Calculated properties

Compound & Space group & Case & Functional & Result \\
\hline
bismuth sulphide & - & two-dimensional structure, uniaxially strained by +1.5% along a shortest lattice vector & PBE & mean nearest-neighbour distance 2.793 angstrom; distance between the outermost atomic planes 6.595 angstrom; d$_{min}$(Bi–first shell) 2.741 angstrom; longest Bi–neighbour distance in the first coordination sphere 3.008 angstrom; transverse in-plane strain ε$_{trans}$ -0.407 % \\
ordered PbZnSe$_{1.5}$Te$_{0.5}$ & Pm & in the unit cell of Cd$_{2}$Zn$_{2}$Se$_{3}$Te & PBEsol & mean nearest-neighbour distance 2.548 angstrom; mean Pb-site bond distance (CN = 4) 2.959 angstrom \\
CaF2-type platinum dialuminide & - & in the unit cell of PtGa$_{2}$ & PBEsol & mean nearest-neighbour distance 2.569 angstrom; mean Al-site bond distance (CN = 4) 2.569 angstrom \\
rhombohedral AuNiS$_{2}$ & No. 166 & on the lattice of AuCrS2 & PBEsol & mean nearest-neighbour distance 2.328 angstrom; mean Ni-site bond distance (CN = 6) 2.317 angstrom \\
ReMoP$_{2}$ & P$\bar{3}$m1 & in the unit cell of MoHfP$_{2}$ & PBE & mean nearest-neighbour distance 2.544 angstrom; mean Re-site bond distance (CN = 6) 2.535 angstrom \\
Sr$_{4}$As$_{2}$O & I4/mmm & in the unit cell of Sr$_{4}$P$_{2}$O & PBE & mean nearest-neighbour distance 2.705 angstrom; mean As-site bond distance (CN = 9) 3.330 angstrom \\
GaPd$_{5}$As & P4/mmm & +1% strain along the [110] axis, no transverse cell relaxation & PBEsol & mean nearest-neighbour distance 2.562 angstrom; d$_{min}$(Ga–first shell) 2.745 angstrom; longest Ga–neighbour distance in the first coordination sphere 2.808 angstrom \\
SnGe$_{2}$N$_{4}$ & R3m & ε$_{biax}$ = +2.4% in the (0001) plane, all other strains zero & PBE & mean nearest-neighbour distance 2.036 angstrom; d$_{min}$(N–first shell) 1.993 angstrom; longest N–neighbour distance in the first coordination sphere 2.184 angstrom \\
ordered Si$_{0.5}$Ge$_{0.5}$O$_{2}$ & P2$_{1}$/c & ε$_{biax}$ = +2.25% in the (001) plane, all other strains zero & r2SCAN & mean nearest-neighbour distance 1.796 angstrom; d$_{min}$(O–first shell) 1.779 angstrom; longest O–neighbour distance in the first coordination sphere 1.934 angstrom \\
cobalt monoboride & Pnma & -3.6% strain along the [100] axis, no transverse cell relaxation & PBEsol & mean nearest-neighbour distance 1.940 angstrom; d$_{min}$(B–first shell) 1.851 angstrom; longest B–neighbour distance in the first coordination sphere 2.091 angstrom \\
MgCd7Se3Te5 & Cm & +1% uniaxial strain along [010], other dimensions held & PBE & mean nearest-neighbour distance 2.756 angstrom; d$_{min}$(Mg–first shell) 2.674 angstrom; longest Mg–neighbour distance in the first coordination sphere 2.865 angstrom \\
Ge$_{2}$V$_{2}$Te$_{5}$ & P$\bar{3}$m1 & sheared by +1.5% between the [1$\bar{1}$00] and [11$\bar{2}$0] axes & rVV10 & mean nearest-neighbour distance 2.860 angstrom; d$_{min}$(V–first shell) 2.740 angstrom; longest V–neighbour distance in the first coordination sphere 2.951 angstrom \\
rhombohedral lanthanum aluminium oxide & - & ε$_{biax}$ = +3% in the (11$\bar{2}$0) plane, all other strains zero & PBEsol & mean nearest-neighbour distance 2.045 angstrom; d$_{min}$(Al–first shell) 1.929 angstrom; longest Al–neighbour distance in the first coordination sphere 1.951 angstrom \\
ordered HfSe$_{1.4}$Te$_{0.6}$ & P3m1 & sheared by +3.38% between the [11$\bar{2}$0] and [0001] axes & PBE+D3(BJ) & mean nearest-neighbour distance 2.704 angstrom; d$_{min}$(Hf–first shell) 2.649 angstrom; longest Hf–neighbour distance in the first coordination sphere 2.882 angstrom \\
SiGe & P3m1 & +1.5% uniaxial strain along [0001], other dimensions held & PBEsol & mean nearest-neighbour distance 2.405 angstrom; d$_{min}$(Si–first shell) 2.389 angstrom; longest Si–neighbour distance in the first coordination sphere 2.440 angstrom \\
TaHfC2 & R-3m & on the lattice of TaNbC2 & PBEsol & mean nearest-neighbour distance 2.208 angstrom; mean Hf-site bond distance (CN = 6) 2.249 angstrom \\
WHfSe$_{4}$ & - & two-dimensional structure & PBEsol & mean nearest-neighbour distance 2.572 angstrom; distance between the outermost atomic planes 3.332 angstrom; length of lattice vector a 3.471 angstrom; lattice parameter b 6.016 angstrom; mean W-site bond distance (CN = 6) 2.560 angstrom \\
AlCuK$_{4}$F$_{8}$ & C2/m & ε$_{biax}$ = -3% in the (001) plane, all other strains zero & PBEsol & mean nearest-neighbour distance 2.085 angstrom; d$_{min}$(K–first shell) 2.413 angstrom; longest K–neighbour distance in the first coordination sphere 3.328 angstrom \\
ordered Si$_{1.5}$Ge$_{0.5}$C & Imm2 & ε$_{biax}$ = -3% in the (001) plane, all other strains zero & r2SCAN & mean nearest-neighbour distance 1.952 angstrom; d$_{min}$(Si–first shell) 1.885 angstrom; longest Si–neighbour distance in the first coordination sphere 1.898 angstrom \\
NiCoFe$_{2}$ & P4/mmm & ε$_{biax}$ = -2.25% in the (001) plane, all other strains zero & PBE & mean nearest-neighbour distance 2.424 angstrom; d$_{min}$(Co–first shell) 2.422 angstrom; longest Co–neighbour distance in the first coordination sphere 2.842 angstrom \\
SnZrBa$_{2}$O$_{6}$ & P4/mmm & in the unit cell of Ba$_{2}$TiSnO$_{6}$ & r2SCAN & mean nearest-neighbour distance 2.191 angstrom; mean Zr-site bond distance (CN = 6) 2.042 angstrom \\
Cd2SnGeO6 & R3 & on the lattice of Zn2SnGeO6 & PBEsol & mean nearest-neighbour distance 1.919 angstrom; mean Cd-site bond distance (CN = 3) 2.104 angstrom \\
ordered HgS$_{0.25}$Te$_{0.75}$ & P$\bar{4}$m2 & in the unit cell of Cd$_{4}$STe$_{3}$ & PBE & mean nearest-neighbour distance 2.769 angstrom; mean Hg-site bond distance (CN = 4) 2.794 angstrom \\
La$_{2}$ZnO$_{4}$ & I4/mmm & sheared by +3.38% between the [110] and [001] axes & PBEsol & mean nearest-neighbour distance 2.134 angstrom; d$_{min}$(La–first shell) 2.275 angstrom; longest La–neighbour distance in the first coordination sphere 2.275 angstrom \\
CoFe$_{3}$B$_{4}$ & Pm & ε$_{biax}$ = -2.25% in the (001) plane, all other strains zero & PBE & mean nearest-neighbour distance 1.926 angstrom; d$_{min}$(Co–first shell) 2.069 angstrom; longest Co–neighbour distance in the first coordination sphere 2.117 angstrom \\
lanthanum scandium oxide & P3m1 & in the unit cell of GdScO$_{3}$ & PBE & mean nearest-neighbour distance 2.172 angstrom; mean La-site bond distance (CN = 7) 2.423 angstrom \\
CrTiCN & R3m & in the unit cell of TiWCN & r2SCAN & mean nearest-neighbour distance 2.110 angstrom; mean Cr-site bond distance (CN = 6) 2.161 angstrom \\
trilithium tantalate & Pmn2$_{1}$ & +1% strain along the [001] axis, no transverse cell relaxation & r2SCAN & mean nearest-neighbour distance 1.895 angstrom; d$_{min}$(Li–first shell) 1.956 angstrom; longest Li–neighbour distance in the first coordination sphere 2.060 angstrom \\
Ti3AlN & Pm-3m & +1.5% biaxial strain in the (001) plane, other dimensions held & PBEsol & mean nearest-neighbour distance 2.232 angstrom; d$_{min}$(N–first shell) 2.046 angstrom; longest N–neighbour distance in the first coordination sphere 2.076 angstrom \\
ordered AlP$_{0.5}$Sb$_{0.5}$ & R3m & ε$_{biax}$ = +2% in the (0001) plane, all other strains zero & PBEsol & mean nearest-neighbour distance 2.476 angstrom; d$_{min}$(P–first shell) 2.386 angstrom; longest P–neighbour distance in the first coordination sphere 2.509 angstrom \\
zirconium(II) hydride & Fm$\bar{3}$m & in the unit cell of TiH$_{2}$ & PBE & mean nearest-neighbour distance 1.914 angstrom; mean Zr-site bond distance (CN = 8) 1.914 angstrom \\
aluminum orthotantalate & P$\bar{4}$m2 & in the unit cell of ScTaO$_{4}$ & PBE & mean nearest-neighbour distance 1.955 angstrom; mean Al-site bond distance (CN = 4) 1.963 angstrom \\